Within r2SCAN+rVV10//rev-vdW-DF2, the reaction Ru(C6H6)(chd)* → Ru(cyclo[CCHCHCHCHCH])(chd)* + H* on Al-terminated RuAl(100) precovered with 1.2 chd per nm² (1.61 nm² cell, chd: 1,3-cyclohexadiene) (remark: the same calculation in rev-vdW-DF2 missed its lab check on clean surfaces' barriers; the barrier may be too low, as DFT didn't follow the whole path; any barrier to entering the layer is left out) is found to have an energy of the transition state relative to the gas-phase reactant of 0.09 eV. Within r2SCAN+rVV10, the reaction N-AlH2(NEtMe2)* + NH3 → N-AlH(NH2)(NEtMe2)* + H2 (co-reactant's ligand exchange; following N-H* + AlH3(NEtMe2) → N-AlH2(NEtMe2)* + H2; the grafted Al is bonded to one N and two NH2 of the surface) on AlN(10-10) slab whose top Al atoms each carry one NH2 and whose top N atoms each carry one H (cell area 0.93 nm²) (remark: not checked against measurements; a ligand had already left the adsorbed group, unlike in the equation; the reference surface relaxed to a lower form; the starting fragment isn't quite the equation's) is found to have an adsorption energy before reaction (negative if bound) of -0.42 eV, a reaction energy (from the separated reactants to the separated products) of -0.70 eV, a reaction energy (from the separated reactants to the separated products, at the best site found) of -0.75 eV, a reaction energy (from the separated reactants to the adsorbed products, before desorption) of -0.80 eV and a desorption energy of the gaseous product of 0.09 eV. Within DD-r2SCAN, P on Si's site next to P on Si's site in alpha-quartz SiO2 (P3221) (net spin 0 μB at charge +2 and 1 μB at charge +1) (remark: one charge is never the lowest (negative U); the pair isn't bound at some charges) is found to have a mass-weighted displacement ΔQ between the charge states (+2/+1) of 5.62 amu^½ Å and a largest displacement of an atom between the charge states (+2/+1) of 0.63 Å. Within r²SCAN, a zinc substitutional on aluminum paired with a carbon substitutional on oxygen in α-alumina (R-3c, #167) (lowest-energy configuration for each charge state) (remark: the supercell may bias an open shell's anisotropy; not checked against measurements) is found to have a slope of the formation energy with tensile biaxial strain in the (001) plane (charge +2, Fermi level at the valence band top) of -157 meV/%, a slope of the formation energy with tensile strain under uniaxial stress along [100] (charge +2, Fermi level at the valence band top, minimum over orientations) of -144 meV/% and a slope of the formation energy with tensile strain under uniaxial stress along [100] (charge +2, Fermi level at the valence band top, maximum over orientations) of 32 meV/%. Within r2SCAN with half a core hole, an O atom (of a hydroxyl; neighbours Zn at 2.01 Å (which has 4 O), Zn at 2.01 Å (4 O), Ga at 2.03 Å (5 O); H at 0.997 Å; 1.0 Å from the defect) at interstitial H (charge +1; as a hydroxyl; nearest metals Zn at 2.3 Å, Zn at 2.4 Å, Ga at 2.5 Å, Zn at 2.6 Å and Ga at 2.7 Å) in amorphous In-Ga-Zn oxide (In:Ga:Zn = 1:3:6) (1 eV broadening, energy scale calibrated to ZnO's measured peak) (remark: not checked against measurements; a learned potential made the glass) is found to have a peak cross-section of the O K-edge absorption (1st of 2 peaks) of 0.72 Mb and a peak cross-section of the O K-edge absorption (2nd of 2 peaks) of 1.83 Mb. Within r2SCAN+rVV10, monoclinic (P21/c) HfO2 with Y on 12.5% of the cation sites and compensating vacancies on 3.12% of the O sites, with the dopants filling adjacent cation planes in turn, normal to the polar phase's b axis (stress-free, Hf28Y4O62 cell) (remark: not checked against measurements) is found to have a Hill bulk modulus of 180 GPa and a Hill shear modulus of 91 GPa. An O atom (neighbours Zn at 2.00 Å (which has 4 O), In at 2.05 Å (5 O), In at 2.14 Å (5 O), Zn at 2.18 Å (4 O)) in amorphous InGaZnO4 of low density (5.24 g/cm³) (defect-free, quenched sample 8, 1 eV broadening, energy scale calibrated to ZnO's measured peak) was studied in LAK with a full core hole on r2SCAN geometries (remark: not checked against measurements; a learned potential made the glass), where its peak cross-section of the O K-edge absorption (1st of 3 peaks) equals 0.89 Mb, its peak cross-section of the O K-edge absorption (2nd of 3 peaks) equals 0.85 Mb and its peak cross-section of the O K-edge absorption (3rd of 3 peaks) equals 0.35 Mb. Within r²SCAN, brittle cleavage along a (0001) sheet of Cr solutes occupying Ru lattice sites in ruthenium (Ru) (P63/mmc, #194) (Γ_Cr = 3.95 nm⁻² (1 per 4 primitive 2D cells), cell charge q = 0, cleavage between atomic planes spaced by 2.13 Å, pre-cleavage state with Cr in the host) (remark: r2SCAN probably overstates the clean faces' magnetism; estimated from the stress that remains) is found to have an expansion normal to the sheet of -0.02 Å. One CO molecule in As2Se3 glass (most stable site in a single supercell, center 2.7 Å from the nearest unperturbed host atom, shortest guest–host distance d(C–As) = 2.76 Å) was studied in r2SCAN on r2SCAN+rVV10 geometries (remark: not checked against measurements; a learned potential made the glass), where its solution energy (from the free gas, negative if bound) equals 0.15 eV. Within r2SCAN+rVV10, the reaction Mg* + F* + Al(CH3)3(g) → Mg(CH3)* + AlF(CH3)2(g) at a top Mg atom (originally bonded to 3 O and 3 F) on fluorinated MgO(111), with 13.1 F per nm² (1.22 nm² cell) (remark: not checked against measurements) is found to have a reaction energy of the ligand's uptake of 1.01 eV. Within DD-PBE0 on HSE06 geometries, a vacancy of C next to a vacancy of C in C (Fd-3m) (charge -1, spin 1/2, about Cs symmetry, nucleus: C with 4 C at 1.53 to 1.55 Å, 3.88 Å from the atom with the most spin, mean of 2 alike) (remark: may be spin-contaminated) is found to have an isotropic ¹³C hyperfine coupling a of -26.7 MHz, an axial ¹³C hyperfine coupling b (A∥ = a + 2b) of -3.81 MHz and a net spin on the atom (in its Voronoi cell) of -0.031 electrons. Y adatom on free-standing O-doped 1H-WS2 monolayer (one upper-face S replaced by O) was studied in HSE06+rVV10 on r2SCAN+rVV10 geometries (remark: the same calculation in r2SCAN+rVV10 missed its lab check), where its binding energy (at its deepest site, against the free atom, positive if bound) equals 3.37 eV, its energy relative to the free atom (at the transition state for passing through) equals 2.90 eV, its energy relative to an adatom on the pristine sheet (at its deepest site) equals -1.53 eV and its energy relative to an adatom on the pristine sheet (at the transition state for passing through) equals 4.74 eV. An ordered monolayer of the aminosilane C10H17NSi (O-H* + R-SiMe2(NMe2) → O-SiMe2R* + HNMe2, R = phenyl) on Si(111), with one OH on each top Si atom was studied in r2SCAN+rVV10 on rev-vdW-DF2 geometries (remark: not checked against measurements; a small difference, which magnifies errors; at one density or more, includes a rearrangement of the surface), where its reaction energy per added molecule (on going from 2.61 to 3.13 per nm², negative if favourable) equals 0.6 eV. a freestanding (110)-oriented monoclinic Hf0.5Zr0.5O2 (P21/c) thin film with a thickness of 8 cation layers (Hf/Zr alternating plane by plane, after adsorption of 3 HCl per side per 38 Å² cell) was studied in r2SCAN+rVV10 (remark: not checked against measurements; sensitive to the arrangement of H), where its mean bond length in cation layer 1 (counted from the face with the higher vacuum level) equals 2.213 Å, its mean bond length in cation layer 2 (counted from the face with the higher vacuum level) equals 2.156 Å, its mean bond length in cation layer 3 (counted from the face with the higher vacuum level) equals 2.137 Å, its mean bond length in cation layer 4 (counted from the face with the higher vacuum level) equals 2.136 Å, its mean bond length in cation layer 5 (counted from the face with the higher vacuum level) equals 2.137 Å and its mean bond length in cation layer 6 (counted from the face with the higher vacuum level) equals 2.136 Å. Within HSE06 ΔSCF on r2SCAN+rVV10 geometries, an In atom (in C2H6In; bonded to 2 C, and to 2 O of the surface) of the adsorbed product of the step O-H* + InMe3 → O-InMe2* + CH4 on hydroxylated cubic bixbyite Y2O3(111) (3.1 bridging OH/nm²) (θ = 0.52 nm⁻²) (remark: not checked against measurements; the product may have lower forms) is found to have a core-level In 3d5/2 binding-energy shift (relative to In bonded to 3 C in gaseous InMe3) of -2.08 eV. Within PBE0-D3(BJ) on r2SCAN+rVV10 geometries, one NH3 molecule in GeO2 glass (remark: not checked against measurements; a learned potential made the glass; in some cells a lower path may be missing, or one of the path's saddles is unconfirmed, so the barrier may be too low) is found to have a barrier to permeation (highest point of the easiest path through the glass, relative to the free gas, median over 5 cells) of 0.26 eV and a barrier to diffusion (highest point of the easiest path through the glass, relative to the lowest site, median over 5 cells) of 1.38 eV. Within HSE06, Al replacing Ga, plus added F, near the interface of an amorphous HfO2 layer on amorphous InGaZnO4 (2.9 Å into the a-InGaZnO4 from interface 1) (remark: one site in one model; its depth differs with its charge; not checked against measurements) is found to have a binding energy (positive if bound) relative to interstitial F 5.0 Å into the amorphous InGaZnO4 (Fermi level at the CBM of amorphous InGaZnO4) of 0.35 eV. Within DD-PBE0 on HSE06 geometries, a titanium substitutional on hafnium paired with a tin substitutional on hafnium in monoclinic hafnium oxide (P21/c, #14) (charge -1, spin 1/2, about C1 symmetry, nucleus: O with 3 Hf at 2.11 to 2.22 Å and 1 Ti at 2.19 Å, 2.19 Å from the atom with the most spin) is found to have an isotropic ¹⁷O hyperfine coupling a of 1.34 MHz, an axial ¹⁷O hyperfine coupling b (A∥ = a + 2b) of -1.76 MHz and a net spin on the atom (in its Voronoi cell) of 0.013 electrons. Within PBEsol on r2SCAN geometries, the recoil ejection of SiCl from the surface of (2×1)-reconstructed Si0.5Ge0.5(100) surface with every dimer atom capped by a single Cl (SiCl pushed outward along the surface normal as a whole, 2 Si-Si and 1 Si-Ge bonds to the substrate, Si 2.10 Å under the highest atom, 1.22 nm² surface cell, 0 K) (remark: not checked against measurements) is found to have a frozen-atom removal energy (to take neutral SiCl far away with every atom frozen) of 5.91 eV. A copper substitutional on aluminum in Al8SbAs7 (F-43m, #216) (ordered-alloy host, Wyckoff position 16e, coordinated by 3 As and 1 Sb (mean bond length 2.49 Å)) was studied in r²SCAN, where its distance from the Cu atom to its nearest neighbour, As (charge -1) equals 2.38 Å, its displacement of the Cu atom from the lattice site (charge -1) equals 0.14 Å, its distance from the Cu atom to its nearest neighbour, As (charge -2) equals 2.37 Å and its displacement of the Cu atom from the lattice site (charge -2) equals 0.11 Å. The removal of one surface atom as H2O(g) on hydroxylated monoclinic ZrO2(001), with 7.5 bridging OH per nm², after adsorbing 3.7 HCl per nm² (1.07 nm² cell) was studied in r2SCAN+rVV10 (remark: not checked against measurements; an upper bound), where its removal energy (at the easiest site found, with any ligands taken from the surface) equals 1.62 eV. one germanium atom adsorbed on a 1T-phase SnS2 monolayer was studied in transition-state theory on rev-vdW-DF2 with r2SCAN+rVV10's prefactor (remark: the same calculation in r2SCAN+rVV10 missed its lab check on barriers), where its rate per path of hopping in the easiest direction (25 °C) equals 4e+06 s⁻¹, its rate per path of hopping in the easiest direction (100 °C) equals 6.4e+07 s⁻¹, its rate per path of hopping in the easiest direction (250 °C) equals 1.5e+09 s⁻¹ and its rate per path of hopping in the easiest direction (400 °C) equals 8.5e+09 s⁻¹. Within CCSD(T)//ωB97X-D3(BJ), dissociative electron ionisation of isolated Ni(CO)3(NH3) (products: Ni(CO)2(NH3), CO⁺, 2 e⁻) (remark: not checked against measurements; some of this molecule's thresholds have a large triples correction) is found to have a thermochemical threshold energy at 0 K of 15.18 eV. Within HISS, a cobalt substitutional on gallium in monoclinic gallium oxide (Ga site, CN = 6 (O), d_avg = 2.00 Å, M = 0 μB (q = 0), 1 μB (q = -1), metastable at q = -1) (remark: the spin is unsure; a lower electronic state was found; such values missed their lab check) is found to have a vertical emission energy if radiative (electron capture at charge 0) of 0.32 eV and a vertical photoionization energy (electron release from charge -1) of 3.36 eV. Within r2SCAN with semicore states, a Zn atom (bonded to 4 O at 1.92 to 2.25 Å) in a-In–Ga–Zn–O with cation ratio In:Ga:Zn = 5:1:6 (quenched sample no. 7, free of defects) (remark: such values missed their lab check; a learned potential made the glass) is found to have a quadrupole coupling C_Q of ⁶⁷Zn of -33.3 MHz. Within r2SCAN on HSE06 geometries, a missing arsenic atom paired with a zinc substitutional on gallium in gallium arsenide (GaAs) (charge +1, spin 1/2, about Cs symmetry, nucleus: As with 4 Ga at 2.45 to 2.46 Å, 6.19 Å from the atom with the most spin) (remark: this charge is never the stable one; the sign means little, as η is near 1) is found to have a quadrupole coupling eQVzz/h of ⁷⁵As of -4.28 MHz. Within r²SCAN, boron at a Σ3 (110) twist grain boundary in body-centered cubic tungsten (interstitial, 4.69 solute atoms/nm²) is found to have a shortest B-W distance of 2.08 Å, a Bader charge of the B solute of -1.16 e and an expansion normal to the boundary, relative to the clean one of 0.21 Å. Within PBEsol + defect scattering theory, a missing nickel atom paired with a tungsten interstitial defect in Ni2Al3 (P-3m1, #164) (in a hole beside the vacant site) (remark: not checked against measurements) is found to have a residual resistivity in the dilute limit (averaged over directions) of 49.9 μΩ cm per at.%. An ordered monolayer of the alcohol C18H38O (R-OH → RO* + ½ H2, R = octadecyl) on bare Au(111) surface (areal density 5.49 nm⁻², 2-molecule supercell) was studied in BEEF-vdW on rev-vdW-DF2 geometries (remark: not checked against measurements; without the herringbone reconstruction), where its reaction energy per molecule (from the uncoated surface and the gas, negative if favourable) equals 0.14 eV and its work function of the uncoated surface equals 5.37 eV. Within r2SCAN+rVV10, the band of the skeletal bend at C bonded to three C and Pt (mixed with the Pt-C stretch of CH bonded to two C, Ir and Pt; the lower in wavenumber of 2 such; one mode per cell) at the reacting site after the step Pt(MeCp)Me3 → C9H15Pt* + H* (Pt(MeCp)Me3 dissociates at a C-H bond of the ring's methyl) on Ir(111) with a (2×2) O adlayer at quarter-monolayer coverage in fcc hollows (1.0 nm² surface cell) (remark: such values missed their lab check in r2SCAN+rVV10; the product may have lower forms) is found to have a harmonic wavenumber of 378 cm-1 and a harmonic wavenumber with D in place of H of 363 cm-1. The O adatom on the (111) surface of cobalt (Co) (Fm-3m, #225) (O adsorbed in a threefold fcc hollow at the close-packed B step (triangular microfacet), coordinated to 2 edge and 1 terrace Co, one adsorbate every 7.3 Å along the step, unreconstructed stepped (332) with 11.3 Å wide terraces) was studied in RPBE on rescaled PBEsol geometries, where its magnetic moment of O equals 0.2 μB. Within HSE06, interstitial hydrogen close to the interface between SiO2 and GaN(1-100) (within amorphous SiO2, 2.1 Å off interface 1, attached to 1 O in charge state q = +1, to 1 Ga in charge state q = -1) (remark: one site in one model; one charge is only metastable; the H stays a proton, with its electrons on the stack's own atoms; its depth differs with its charge; this method missed its lab check; includes rebonding) is found to have a vertical level above valence band of GaN (charge -1 to 0) of 0.48 eV, a relaxation energy after the vertical transition (charge -1 to 0) of 2.90 eV and a mass-weighted displacement ΔQ between the charge states (0/-1) of 16.6 amu^½ Å.